Calculated properties

1. lithium niobium vanadium telluride (Li2NbVTe4) (P-6m2, No. 187): GGA-PBEsol Debye temperature from elastic constants 279.9 K
2. Cs-K-In-Bi compound CsKInBi (R3m, No. 160): GGA-PBEsol Debye temperature from elastic constants 95.81 K